1. H-capped germanium (100)-(2×1) surface, one H on each atom of the dimers, reaction Ge-H* + SiCl4 → Ge-SiCl3* + HCl, supercell area 1.28 nm², p_gas = 10 Pa: transition-state theory on optB88-vdW//r2SCAN+rVV10 (remark: r2SCAN+rVV10 missed its lab check on sticking probabilities; with estimated vibrations) log10 of the site-normalised net rate (s⁻¹) at 150 °C, parallel reactions not considered -13.8, log10 of the site-normalised net rate (s⁻¹) at 250 °C, parallel reactions not considered -11.1, log10 of the site-normalised net rate (s⁻¹) at 350 °C, parallel reactions not considered -9.2, log10 of the site-normalised net rate (s⁻¹) at 450 °C, parallel reactions not considered -7.8
2. bare W(110), reaction [C5H14NSi]* + Y(MeCp)3 → MeCp* + [C5H14NSi]Y(MeCp)2* (Y(MeCp)3 = tris(methylcyclopentadienyl)yttrium) at a full inhibitor layer of (dimethylamino)trimethylsilane (bound by SiMe3(NMe2) → SiC5H14N* + ½ H2; 2.0 per nm²), 1.48 nm² cell, gas at 10 Pa: transition-state theory on r2SCAN+rVV10 (remark: not checked against measurements; from a constrained structure, not a true saddle; the product can fall back, so it assumes a further step that takes 1 s; with estimated vibrations) log10 of the site-normalised net rate (s⁻¹) at 150 °C, parallel reactions not considered -19.7, log10 of the site-normalised net rate (s⁻¹) at 250 °C, parallel reactions not considered -19.1, log10 of the site-normalised net rate (s⁻¹) at 350 °C, parallel reactions not considered -18.7
3. amorphous SiO2 with 4.1 OH/nm², reaction O-H* + Ni(dmap)2 → O-Ni(dmap)* + Hdmap (Ni(dmap)2 = bis(1-dimethylamino-2-propoxo)nickel), supercell area 1.45 nm², p_gas = 10 Pa: transition-state theory on ωB97M-V//r2SCAN+rVV10 (remark: r2SCAN+rVV10 missed its lab check on sticking probabilities; a spin crossing wasn't calculated; a structure isn't fully relaxed; an unconfirmed saddle; its electronic state is in doubt; one patch of a glass that a learned potential made; the path was followed in a higher electronic state; the slab has a lower form; with estimated vibrations) log10 of the site-normalised net rate (s⁻¹) at 150 °C, parallel reactions not considered 3.4, log10 of the site-normalised net rate (s⁻¹) at 250 °C, parallel reactions not considered 4.1, log10 of the site-normalised net rate (s⁻¹) at 350 °C, parallel reactions not considered 4.1, log10 of the site-normalised net rate (s⁻¹) at 450 °C, parallel reactions not considered 4.1
4. clean (111) face of CoSi2 exposing a Si-Co-Si triple layer, reaction Hf(NMe2)4 → C8H23HfN4* + H* (by C-H scission; Hf(NMe2)4 = tetrakis(dimethylamido)hafnium) at a full inhibitor layer of butanethiol (bound by BuSH → C4H9S* + H*; 3.6 per nm²), supercell area 1.10 nm², p_gas = 10 Pa: transition-state theory on r2SCAN+rVV10 (remark: not checked against measurements; a product has no bond to the surface, and might desorb; assumes that the H is carried off; from a constrained structure, not a true saddle; with estimated vibrations) log10 of the site-normalised net rate (s⁻¹) at 150 °C, parallel reactions not considered -24.2, log10 of the site-normalised net rate (s⁻¹) at 250 °C, parallel reactions not considered -21.2, log10 of the site-normalised net rate (s⁻¹) at 350 °C, parallel reactions not considered -19.2
5. amorphous HfO2 bearing 6.7 fluorine atoms per square nanometer, reaction F* + MoO2Cl2 → MoO2FCl2* (bound by one of its O in the place of that F), supercell area 1.19 nm², p_gas = 10 Pa: transition-state theory on rev-vdW-DF2//r2SCAN+rVV10 (remark: this method missed its lab check on sticking probabilities; a lower path may exist; includes a rearrangement of the surface; one patch of a glass that a learned potential made; the product can fall back, so it assumes a further step that takes 1 s; the slab has a lower form; with estimated vibrations) log10 of the site-normalised net rate (s⁻¹) at 150 °C, parallel reactions not considered -6.5, log10 of the site-normalised net rate (s⁻¹) at 250 °C, parallel reactions not considered -7.8, log10 of the site-normalised net rate (s⁻¹) at 350 °C, parallel reactions not considered -8.7, log10 of the site-normalised net rate (s⁻¹) at 450 °C, parallel reactions not considered -9.3
6. bare Ru(0001), reaction [C4H9S]* + Hf(MeCp)2Me2 → Me* + [C4H9S]Hf(MeCp)2Me (Hf(MeCp)2Me2 = dimethylbis(methylcyclopentadienyl)hafnium) at a full inhibitor layer of butanethiol (bound by BuSH → C4H9S* + ½ H2; 5.7 per nm²), less one molecule per cell,, 1.57 nm² cell, gas at 10 Pa: transition-state theory on r2SCAN+rVV10 (remark: not checked against measurements; from a constrained structure, not a true saddle; the final products' energy is unknown; with estimated vibrations) log10 of the site-normalised net rate (s⁻¹) at 150 °C, parallel reactions not considered -45.9, log10 of the site-normalised net rate (s⁻¹) at 250 °C, parallel reactions not considered -37.6, log10 of the site-normalised net rate (s⁻¹) at 350 °C, parallel reactions not considered -32.0
7. bare NiSi(010), in the setting Pnma, whose b is the shortest axis, reaction MoO2Cl2 → MoOCl2* + O*, 1.13 nm² cell, gas at 10 Pa: transition-state theory on rev-vdW-DF2//r2SCAN+rVV10 (remark: this method missed its lab check on sticking probabilities; a structure isn't fully relaxed; includes a rearrangement of the surface; other bonds change too; the adsorbed molecule has a nearly broken bond; the product can fall back, so it assumes a further step that takes 1 s; the slab has a lower form) log10 of the site-normalised net rate (s⁻¹) at 150 °C, parallel reactions not considered -13.4, log10 of the site-normalised net rate (s⁻¹) at 250 °C, parallel reactions not considered -11.0, log10 of the site-normalised net rate (s⁻¹) at 350 °C, parallel reactions not considered -9.4, log10 of the site-normalised net rate (s⁻¹) at 450 °C, parallel reactions not considered -8.2
8. bare (111) face of copper, reaction C4H9S* + H2 → Et2S + H* at a full inhibitor layer of diethyl sulfide (bound by Et2S → C4H9S* + ½ H2; 2.7 per nm²), supercell area 1.48 nm², p_gas = 10 Pa: transition-state theory on rev-vdW-DF2//r2SCAN+rVV10 (remark: r2SCAN+rVV10 missed its lab check on layers' densities and losses; other bonds change too) log10 of the site-normalised net rate (s⁻¹) at 150 °C, parallel reactions not considered -3.9, log10 of the site-normalised net rate (s⁻¹) at 250 °C, parallel reactions not considered -2.6, log10 of the site-normalised net rate (s⁻¹) at 350 °C, parallel reactions not considered -1.7, log10 of the site-normalised net rate (s⁻¹) at 450 °C, parallel reactions not considered -1.0
9. amorphous InGaZnO4 with 6.9 OH/nm², reaction O-H* + Ru(tmm)(CO)3 → O-Ru(CO)3(tmm·H)* (Ru(tmm)(CO)3 = tricarbonyl(trimethylenemethane)ruthenium) at a full inhibitor layer of aniline (bound by aniline + OH* → C6H6N* + H2O; 4.3 per nm²), supercell area 1.16 nm², p_gas = 10 Pa: transition-state theory on optB88-vdW//r2SCAN+rVV10 (remark: not checked against measurements; from a constrained structure, not a true saddle; one patch of a glass that a learned potential made; the final products' energy is unknown; the slab has a lower form; with estimated vibrations) log10 of the site-normalised net rate (s⁻¹) at 150 °C, parallel reactions not considered -35.3, log10 of the site-normalised net rate (s⁻¹) at 250 °C, parallel reactions not considered -28.7, log10 of the site-normalised net rate (s⁻¹) at 350 °C, parallel reactions not considered -24.2
10. Cu2O(100) with 5.6 bridging OH per nm² (a model of copper's native oxide), reaction HfCl4 → HfCl3* + Cl* at a full inhibitor layer of 3-hexyne (bound by hexyne + H* → C6H11*; 2.8 per nm²), 1.43 nm² cell, gas at 10 Pa: transition-state theory on HSE06-D3(BJ)//r2SCAN+rVV10 (remark: not checked against measurements; from a constrained structure, not a true saddle; in the adsorbed product the ligand only bridges to the surface; no saddle was found; the product can fall back, so it assumes a further step that takes 1 s; with estimated vibrations) log10 of the site-normalised net rate (s⁻¹) at 150 °C, parallel reactions not considered 3.9, log10 of the site-normalised net rate (s⁻¹) at 250 °C, parallel reactions not considered 3.2, log10 of the site-normalised net rate (s⁻¹) at 350 °C, parallel reactions not considered 0.8
11. bare (110) face of molybdenum, reaction HfCp2Me2 → HfC6H8* + C5H5* + CH3* (in which further bonds part too; HfCp2Me2 = bis(cyclopentadienyl)dimethylhafnium), supercell area 1.12 nm², p_gas = 10 Pa: transition-state theory on optB88-vdW//r2SCAN+rVV10 (remark: r2SCAN+rVV10 missed its lab check on sticking probabilities; a higher saddle may lie on the way; other bonds change too; the adsorbed molecule has a nearly broken bond; the saddle covers only part of the step; with estimated vibrations) log10 of the site-normalised net rate (s⁻¹) at 150 °C, parallel reactions not considered 4.1, log10 of the site-normalised net rate (s⁻¹) at 250 °C, parallel reactions not considered 4.1, log10 of the site-normalised net rate (s⁻¹) at 350 °C, parallel reactions not considered 4.1, log10 of the site-normalised net rate (s⁻¹) at 450 °C, parallel reactions not considered 4.0
12. bare Ir(111), reaction Ru(EtCp)2 → C14H17Ru* + H* (by C-H scission; Ru(EtCp)2 = bis(ethylcyclopentadienyl)ruthenium) at a full inhibitor layer of (dimethylamino)trimethylsilane (bound by SiMe3(NMe2) → SiC5H14N* + ½ H2; 1.9 per nm²), 1.59 nm² cell, gas at 10 Pa: transition-state theory on optB88-vdW//r2SCAN+rVV10 (remark: not checked against measurements; assumes that the H is carried off; with estimated vibrations) log10 of the site-normalised net rate (s⁻¹) at 150 °C, parallel reactions not considered -8.4, log10 of the site-normalised net rate (s⁻¹) at 250 °C, parallel reactions not considered -7.3, log10 of the site-normalised net rate (s⁻¹) at 350 °C, parallel reactions not considered -6.5